Simulation summary

Within r2SCAN meta-GGA, C14 Nb2Ni3Si is found to have a net magnetization of 0.51 μ_B/atom. CaMg3O4 (space group R-3m) was studied in r2SCAN meta-GGA, where its net magnetization equals 0.00 μ_B/atom. Within DFT (PBEsol), Zr4C3As (space group P63/mmc) is found to have a net magnetization of 0.00 μ_B/atom. BaLuAuSe3 (space group Cmcm) was studied in r2SCAN meta-GGA, where its net magnetization equals 0.00 μ_B/atom. Within r2SCAN meta-GGA, Hf5Si3 (space group Pnma) is found to have a net magnetization of 0.00 μ_B/atom. TlSrBiTeO6 (space group F-43m) was studied in r²SCAN+rVV10, where its net magnetization equals 0.00 μ_B/atom. Within r²SCAN+rVV10, MgHf(BO3)2 (space group R-3) is found to have a net magnetization of 0.00 μ_B/atom. BaCu2O4 (space group Pnma) was studied in r²SCAN+rVV10, where its net magnetization equals 0.00 μ_B/atom. lithium iron dioxide (space group C2/m) was studied in r2SCAN meta-GGA (remark: the magnetic order is undecided), where its net magnetization equals 0.00 μ_B/atom. LaYO2(O2) (space group P21/m) was studied in r²SCAN+rVV10, where its net magnetization equals 0.00 μ_B/atom. AlTi4Ge2AsO16 (space group Pmma) was studied in r2SCAN meta-GGA, where its net magnetization equals 0.00 μ_B/atom. Ir2ZnAl2 (space group P-3m1) was studied in r2SCAN meta-GGA, where its net magnetization equals 0.00 μ_B/atom.